DFT results

Compound & Space group & Functional & Result \\
\hline
Cs$_3$NaOs$_2$O$_9$ & P6$_3$/mmc, No. 194 & r2SCAN & Cs 5p electron count per atom (filled states) 5.9; centre of gravity of the occupied Cs 5p states with respect to the top of the valence band -7.73 eV; Os 5d electron count per atom (filled states) 4.9; centre of gravity of the occupied Os 5d states with respect to the top of the valence band -6.43 eV; O 2p electron count per atom (filled states) 4.8; centre of gravity of the occupied O 2p states with respect to the top of the valence band -3.87 eV \\
YFeCo & P$\bar{6}$m2, No. 187 & r2SCAN & computed bandgap 0.00 eV \\
Cs$_4$Y$_3$ScSe$_8$ & R$\bar{3}$m, No. 166 & r2SCAN+rVV10 & Cs 5p electron count per atom (filled states) 6.0; centre of gravity of the occupied Cs 5p states with respect to the top of the valence band -8.42 eV; Y 4d electron count per atom (filled states) 1.7; Sc 3d electron count per atom (filled states) 1.5; Se 4p electron count per atom (filled states) 4.9; centre of gravity of the occupied Se 4p states with respect to the top of the valence band -1.57 eV \\
TaRh2Zn & I4/mmm & r2SCAN & formation energy -0.60 eV per atom \\
MgV2O4 & Cm & r2SCAN+U & formation energy -2.66 eV per atom \\
RaNiOsO$_6$ & P312, No. 149 & r2SCAN+U & hole effective mass in the ab plane 6.5 m₀; effective hole mass along the crystallographic c axis 11 m₀ \\
Ni$_3$PdO$_6$ & R3, No. 146 & r2SCAN+U & elastic stiffness constant C$_{11}$ 342 GPa; elastic stiffness constant C$_{12}$ 149 GPa; elastic stiffness constant C$_{13}$ 145 GPa; elastic stiffness constant C$_{33}$ 288 GPa; elastic stiffness constant C$_{44}$ 101 GPa; elastic stiffness constant C$_{14}$ -2.0 GPa \\
Al$_4$VO$_7$ & Cmcm, No. 63 & r2SCAN+U & bulk modulus divided by modulus of rigidity 2.26; longitudinal wave speed c$_L$ 8.02 km s⁻¹; transverse elastic wave velocity v$_t$ 4.23 km s⁻¹; average elastic wave velocity v$_m$ 4.73 km s⁻¹; Θ$_D$ 625 K; minimum lattice thermal conductivity 1.8 W/m-K \\
Sc$_2$MgPt$_2$ & Immm, No. 71 & r2SCAN & energy width ΔE of the hyperbolic window 0.00 eV; mean imaginary part of the interband dielectric function from 800 to 2500 nm 25 \\
In$_2$ZrF$_6$ & C2/m, No. 12 & r2SCAN with spin–orbit coupling & E$_g$ (r2SCAN+SOC) 2.72 eV \\
Sr$_3$Ca$_5$Mn$_5$Ti$_3$O$_{24}$ & P1, No. 1 & r2SCAN+U & mean Bader basin volume V$_{Bader}$ of Sr 14.5 Å³; mean Bader basin volume V$_{Bader}$ of Ca 11.2 Å³; mean Bader basin volume V$_{Bader}$ of Mn 6.6 Å³; mean Bader basin volume V$_{Bader}$ of Ti 6.6 Å³; mean Bader basin volume V$_{Bader}$ of O 11.8 Å³ \\
Cu2ZnSiSeS3 & Cm & r2SCAN & Cu 3d electron count per atom (filled states) 9.8; centre of gravity of the occupied Cu 3d states with respect to the top of the valence band -1.87 eV; Zn 3d electron count per atom (filled states) 10; centre of gravity of the occupied Zn 3d states with respect to the top of the valence band -7.52 eV; Si 3p electron count per atom (filled states) 2.2; Se 4p electron count per atom (filled states) 4.8 \\
C$_6$H$_{22}$N$_2$O$_6$P$_2$ & P2$_1$/c, No. 14 & HSE06 & computed minimum direct band gap 8.27 eV; computed band gap with SOC 8.24 eV \\
VNi$_8$B$_2$ & C2/m, No. 12 & r2SCAN & plasma frequency 3.18 eV; root mean square (RMS) electron velocity on the Fermi surface 2.61 ×10⁵ m/s; product of resistivity and mean free path 13.9 ×10⁻¹⁶ Ω m²; smallest intraband plasma frequency 2.80 eV; ω$_p$,max 3.50 eV; ρλ product along the best axis 12.3 ×10⁻¹⁶ Ω m² \\
MnTi$_3$V$_2$(PO$_4$)$_6$ & R3, No. 146 & r2SCAN+U & bulk modulus divided by modulus of rigidity 2.11; longitudinal wave speed c$_L$ 8.02 km s⁻¹; transverse elastic wave velocity v$_t$ 4.32 km s⁻¹; average elastic wave velocity v$_m$ 4.82 km s⁻¹; Θ$_D$ 622 K; minimum lattice thermal conductivity 1.7 W/m-K \\
Mg2IrIn & P4/mmm & r2SCAN & L* value 85; a* coordinate in CIELAB color space -1; yellowness (b*) 7; CIELAB chroma C* 7 \\